compound	symmetry	case	theory	result
O	Cmme, No. 67	-	LDA	structural energy difference relative to the C2/m form -222.1 meV per atom
MnCuTl2Cl6	C2/m, No. 12	spins up-up-down	LDA	N(E) within ~0.4 eV of EF 0.162 states/eV per atom; spin polarization ratio near the Fermi energy 23.23 %; maximum local spin moment 3.563 μ_B
CdCu2GeSeS3	Cm, No. 8	Cm order with 50% unlike pairs	HSE06	ΔHf -0.49 eV atom⁻¹
W5Ti2	Fmmm, No. 69	-1.5% biaxial strain in the (001) plane	EAM (force field)	E_strain 11.01 meV per atom; average in-plane stress (σxx + σyy)/2 (tensile > 0) -7.404 GPa